Computed values

compound & system & theory & magnetic moment within the fragment of 1 Al and 1 Cl's atomic spheres (at 16.35 fs) [μB] & magnetic moment within the fragment of 1 Al and 1 Cl's atomic spheres (at 33.79 fs) [μB] & magnetic moment within the fragment of 1 Al and 1 Cl's atomic spheres (at 52.54 fs) [μB] & magnetic moment within the fragment of 1 Al and 1 Cl's atomic spheres (at 76.33 fs) [μB] & magnetic moment within the fragment of 1 Al and 1 Cl's atomic spheres (at 100.95 fs) [μB] & magnetic moment within the fragment of 1 Al and 1 Cl's atomic spheres (at 132.11 fs) [μB] \\
\hline
pristine Al(111) after an uptake of 7.3 Cl atoms nm⁻² & recoil ejection of AlCl from the surface, kick along the outward normal to the group fragment of 1 Al and 1 Cl as a whole with ligands that it shared with its neighbours, which has 8 Al-Al and 1 Cl-Al bonds to the surface and whose Al lies 5.72 Å below the highest atom, 0.83 nm² cell at 0 K, one trajectory after a recoil of 3.503 eV & r2SCAN molecular dynamics & 0.00 & 0.00 & 0.00 & 0.00 & 0.00 & 0.00 \\